First-principles data

1. As2SSe2 [C2/m], under 0.5 GPa: rMS-RPBEl mean electron mass 0.16 m_e
2. V8CrTa [C2/m]: DFT (PBEsol) bulk modulus 203 GPa
3. MgCs2SiTeSe3 [Cm]: PBEsol+SOC mean electron mass 0.58 m_e
4. zinc-blende SiGe [F-43m]: hybrid DFT (HSE06) calculated band gap 1.1 eV; vs observed: Si0.5Ge0.5 (alloy, amorphous): optical gap 1.45 eV (film, hydrogenated a-Si,Ge:H, about 50 at.% Ge, glow discharge, Tauc plot)
5. Mg2HgZnSe3S [Cm], under 1.5 GPa: hybrid DFT (HSE06) lattice constant a 8.260 Å, lattice constant b 8.285 Å, lattice constant c 7.071 Å, density 4.920 g/cm³, mean distance to the nearest neighbour 2.437 Å, shortest distance from Se to its first shell of neighbours 2.452 Å
6. PdAu [Pm-3m]: BEEF-vdW calculated band gap 0.0 eV
7. Sr2ZrNbO6 [C2/m]: DFT (r2SCAN) energy of formation -3.3 eV/atom
8. CdSiO3 [P21/c], +2% uniaxial strain along [010], other dimensions held: DFT (PBEsol) (remark: doubtful) hole mass (harmonic mean over directions) 3.046 m_e
9. MoPd8 [I4/mmm], -1.5% biaxial strain in the (001) plane: GFN1-xTB (tight binding) energy relative to the unstrained cell 2.906 meV/atom, mean in-plane stress, positive in tension -2.115 GPa
10. BiMoN3 [Ama2]: hybrid DFT (HSE06) mean electron mass 0.43 m_e
11. Gd2C [R-3m], -1% uniaxial strain along [0001]: DFT (PBEsol) mean transverse strain 0.124 %
12. CdHg2ZnS4 [P3m1]: AM05 hole mass (harmonic mean over directions) 0.157 m_e, shear modulus (Hill average) 17.04 GPa, Young's modulus (Hill average) 46.80 GPa, elastic constant C11 80.77 GPa, elastic constant C12 50.45 GPa